hexagonal Sc5CoSb3 (P63/mcm, hexagonal) was studied in DFT-PBE (remark: doubtful), where its electronic DOS in a window of about ±0.4 eV centered on the Fermi energy equals 0.837 states/eV per atom and its maximum local spin moment equals 0.216 Bohr magnetons. Within DFT-PBEsol, rhombohedral HgSnSeTe (R3m, rhombohedral) is found to have an average volume per atom of 27 Å³ per atom. monoclinic ordered In0.625Ga0.375Te (C2, monoclinic) was studied in PET-OMAD-S (machine-learned potential), where its average volume per atom equals 29 Å³ per atom. monoclinic Ni3Ga4 (C2/m, monoclinic) was studied in DFT-PBE, where its calculated density equals 7.291 g/cc, its average distance from each atom to its closest neighbor equals 2.437 Å, its lattice constant a equals 11.62 Å, its unit-cell parameter b equals 3.849 Å, its lattice parameter c equals 4.829 Å and its β angle of the conventional unit cell equals 106.3 °.